Computed values

- orthorhombic dibismuth triselenide, -1.5% (001) biaxial strain: MACE-MPA-0 (machine-learned potential) strain energy per atom 2.003 meV per atom, mean in-plane normal stress in the tension-positive convention -0.725 GPa